Computed values

Task: estimate the r2SCAN+rVV10 result for Fd-3m MgAl2O4(100) on Pm-3m RuAl(100) (remark: an idealized interface; this method failed its lab check).
Answer: inverse interface capacitance (electronic and ionic response) -0.7 m²/F and added EOT (electronic + ionic response) -0.2 Å

Q: What does r2SCAN+rVV10 give for hexagonal silicon nitride (0001)/fcc nickel(111) (remark: an idealized interface; this method failed its lab check)?
A: The inverse interface capacitance (electronic and ionic response) is -1.1 m²/F and the added EOT (electronic + ionic response) is -0.4 Å.

Q: What does r2SCAN+rVV10 give for orthorhombic ScAlN2(010)/tetragonal molybdenum dioxide (001) (remark: an idealized interface; this method failed its lab check)?
A: The inverse interface capacitance (electronic and ionic response) is -0.3 m²/F and the added EOT (electronic + ionic response) is -0.1 Å.

Q: What does r2SCAN+rVV10 give for monoclinic HZO(10-2)/ML tungsten diselenide (remark: an idealized interface; this method failed its lab check)?
A: The inverse interface capacitance (electronic and ionic response) is 7.0 m²/F and the added EOT (electronic + ionic response) is 2.4 Å.